First-principles data

At the LC-ωPBE-D3(BJ)/SMD//B3LYP-D4 level, the Si-C bond-breaking step in the aqueous etch of SiF3-CH3 (cluster model of an organosilicate low-k dielectric) by water aided by ethylenediamine (3 further explicit waters, etchant at 1 mol/L, associative path) (remark: this method missed its lab check; the change with temperature is unreliable) shows a log10 of the Eyring rate per bond in s⁻¹ (80 °C, 1 mol/L of etchant) of -8.3.
According to DLPNO-CCSD(T)/CBS//B3LYP-D4 plus ωB97M-V/SMD solvation, aqueous-phase ring-opening Si–O cleavage by HF at the Si(OH)2-O linkage of Si(OH)2O(SiH2O) (a cluster model of strained SiO2) (3 further explicit waters, etchant at 1 mol/L, associative path) (remark: this method missed its lab check; the change with temperature is unreliable) has a log10 of the Eyring rate per bond in s⁻¹ (80 °C, 1 mol/L of etchant) of 6.0.
At the LC-ωPBE-D3(BJ)/SMD//B3LYP-D4 level, the aqueous cleavage of the Si-Ge bond of SiH2(OH)-GeH3 (a cluster model of SiGe) by OH⁻ (3 further explicit waters, etchant at 1 mol/L, associative path) (remark: this method missed its lab check; the change with temperature is unreliable; ωB97M-V's barriers for Ge and SiGe are far above those from measured etch rates) shows a log10 of the Eyring rate per bond in s⁻¹ (80 °C, 1 mol/L of etchant) of 3.2.
At the r2SCAN-D4/SMD//B3LYP-D4 level, aqueous Ge–H oxidation of Ge, modeled by the cluster GeH(GeH3)2-H, with HO2⁻ as the oxidizing agent (6 further explicit waters, etchant at 1 mol/L, one-step oxidation) (remark: this method missed its lab check; the change with temperature is unreliable; ωB97M-V's barriers for Ge and SiGe are far above those from measured etch rates) shows a log10 of the Eyring rate per bond in s⁻¹ (80 °C, 1 mol/L of etchant) of 0.4.
At the r2SCAN-D4/SMD//B3LYP-D4 level, the aqueous etching reaction in which HF acts with HCl to split the Si–N bond of SiF3-NHSiH3 (a model cluster for Si3N4) (3 further explicit waters, etchant at 1 mol/L, its parts already together, associative path) (remark: this method missed its lab check; the change with temperature is unreliable; ωB97M-V's Si-N barriers are far below those from measured etch rates) shows a log10 of the Eyring rate per bond in s⁻¹ (80 °C, 1 mol/L of preassociated etchant) of 4.1.
At the r2SCAN-D4/SMD//B3LYP-D4 level, the Si–N bond-breaking reaction between HF and Si(NHSiH3)(NH2)2-NH2 (silicon nitride in the cluster approximation) under aqueous conditions (3 further explicit waters, etchant at 1 mol/L, associative path) (remark: this method missed its lab check; the change with temperature is unreliable; ωB97M-V's Si-N barriers are far below those from measured etch rates) shows a log10 of the Eyring rate per bond in s⁻¹ (80 °C, 1 mol/L of etchant) of 10.2.
According to LC-ωPBE-D3(BJ)/SMD//B3LYP-D4, the cleavage of the Ga–O bond by H2O2 (O–O bond retained) in water for the Ga(OH)2(H2O)-OGa(OH)2(H2O) cluster model of Ga2O3 (3 further explicit waters, etchant at 1 mol/L, a path on which the metal first binds the new group) (remark: this method missed its lab check; the change with temperature is unreliable; the metal has fewer neighbors than in many solids, so may react far more easily than its film; the metal may hold too few waters; ωB97M-V's barriers on metals are below measured ones; forms with a further bridge, which can be much lower, were left out) has a log10 of the Eyring rate per bond in s⁻¹ (80 °C, 1 mol/L of etchant) of 5.1.
At the r2SCAN-D4/SMD//B3LYP-D4 level, the aqueous cleavage of the Si-N bond of Si(NHSiH3)(OH)2-NHSiH3 (a cluster model of silicon nitride) by acid hydrolysis with H3O⁺ (3 further explicit waters, etchant at 1 mol/L, associative path) (remark: this method missed its lab check; the change with temperature is unreliable; ωB97M-V's Si-N barriers are far below those from measured etch rates) shows a log10 of the Eyring rate per bond in s⁻¹ (80 °C, 1 mol/L of etchant) of 4.9 and a log10 of the Eyring rate per bond in s⁻¹ (160 °C, 1 mol/L of etchant) of 4.5.
According to PBE0-D3(BJ)/SMD//B3LYP-D4, the aqueous cleavage of the In-O bond of In(OH)2(H2O)-OZn(OH)(H2O)2 (a cluster model of an oxide of In, Ga, Zn or Sn, such as IGZO or ITO) by H3PO4 (3 further explicit waters, etchant at 1 mol/L, a path on which the metal first binds the new group) (remark: this method missed its lab check; the change with temperature is unreliable; the metal has fewer neighbors than in many solids, so may react far more easily than its film; the metal may hold too few waters; ωB97M-V's barriers on metals are below measured ones; forms with a further bridge, which can be much lower, were left out) has a log10 of the Eyring rate per bond in s⁻¹ (80 °C, 1 mol/L of etchant) of 9.2 and a log10 of the Eyring rate per bond in s⁻¹ (160 °C, 1 mol/L of etchant) of 9.9.
At the PBE0-D3(BJ)/SMD//B3LYP-D4 level, the aqueous cleavage of the Si-O bond of Si(CH3)3-OSi(OH)3 (a cluster model of a silylated oxide or low-k film) by water (helped by NH4⁺) (3 further explicit waters, etchant at 1 mol/L, direct path with no adduct) (remark: this method missed its lab check; the change with temperature is unreliable) shows a log10 of the Eyring rate per bond in s⁻¹ (80 °C, 1 mol/L of etchant) of -8.0.
At the PBE0-D3(BJ)/SMD//B3LYP-D4 level, Si–Si bond cleavage in the silicon cluster model Si(SiH3)2(OH)-SiH3 by HF2⁻ in the presence of NH4⁺ in aqueous solution (3 further explicit waters, etchant at 1 mol/L, its parts already together, associative path) (remark: this method missed its lab check; the change with temperature is unreliable) shows a log10 of the Eyring rate per bond in s⁻¹ (80 °C, 1 mol/L of preassociated etchant) of -2.0.
At the ωB97M-V/C-PCM//B3LYP-D4 level, Ti silicate Si-O scission by F⁻(aq) (cluster model Si(OH)3-OTi(OH)3) (3 further explicit waters, etchant at 1 mol/L, associative path) (remark: this method missed its lab check; the change with temperature is unreliable; the metal has fewer neighbors than in many solids, so may react far more easily than its film; the metal may hold too few waters; forms with a further bridge, which can be much lower, were left out) shows a log10 of the Eyring rate per bond in s⁻¹ (80 °C, 1 mol/L of etchant) of 6.6.
At the DLPNO-CCSD(T)/CBS//B3LYP-D4 plus ωB97M-V/SMD solvation level, SiH(GeH3)(OH)–GeH3 + H2O (aqueous Si–Ge cleavage, SiGe cluster model) (3 further explicit waters, in pure water, direct path with no adduct) (remark: this method missed its lab check; the change with temperature is unreliable; ωB97M-V's barriers for Ge and SiGe are far above those from measured etch rates) shows a log10 of the Eyring rate per bond in s⁻¹ (80 °C, in pure water) of -2.5 and a log10 of the Eyring rate per bond in s⁻¹ (160 °C, in pure water) of -1.2.
At the ωB97M-V/C-PCM//B3LYP-D4 level, the aqueous cleavage of the Ge-O bond of Ge(OH)2F-OGe(OH)3 (a cluster model of GeO2) by F⁻ (3 further explicit waters, etchant at 1 mol/L, associative path) (remark: this method missed its lab check; the change with temperature is unreliable) shows a log10 of the Eyring rate per bond in s⁻¹ (80 °C, 1 mol/L of etchant) of 5.3.
According to PBE0-D3(BJ)/SMD//B3LYP-D4, the aqueous cleavage of the Sc-O bond of Sc(OH)F(H2O)-OSc(OH)2(H2O) (a cluster model of Sc2O3) by acid hydrolysis with H3O⁺ (3 further explicit waters, etchant at 1 mol/L, hydrolysis) (remark: this method missed its lab check; the change with temperature is unreliable; the metal has fewer neighbors than in many solids, so may react far more easily than its film; the metal may hold too few waters; ωB97M-V's barriers on metals are below measured ones; forms with a further bridge, which can be much lower, were left out) has a log10 of the Eyring rate per bond in s⁻¹ (80 °C, 1 mol/L of etchant) of 5.2 and a log10 of the Eyring rate per bond in s⁻¹ (160 °C, 1 mol/L of etchant) of 6.4.
According to ωB97M-V/C-PCM//B3LYP-D4, the aqueous cleavage of the Si-Si bond of SiF-Si at a corner of a ten-atom cage cut from silicon and capped with H, as on a (111) face (a cluster model of silicon) by HF (3 further explicit waters, etchant at 1 mol/L, associative path) (remark: this method missed its lab check; the change with temperature is unreliable; a lower path may exist) has a log10 of the Eyring rate per bond in s⁻¹ (80 °C, 1 mol/L of etchant) of -6.0.